Task: estimate the mTASK result for the (010) facet of cobalt sulfarsenide (Pca21, no. 29) (16.5 Å slab).
Answer: calculated E_g^dir 0.647 eV

Q: What does GGA-PBEsol give for BaRuPF (P4/nmm, no. 129)?
A: The volume is 19.2 Å³ per atom.

Task: estimate the DD-PBE0 result for phosphorus at the arsenic position (site 1 of 3) in Al5As3Sb2 (R3m, no. 160) (1 out of 21).
Answer: calculated maximum gap around the Fermi energy 1.272 eV and calculated E_gap (HOMO-LUMO) 1.272 eV

Task: estimate the GGA-PBEsol result for the (10-10) facet of Mg2Ga (P63/mmc, no. 194) (10.8 Å slab).
Answer: WF 3.86 eV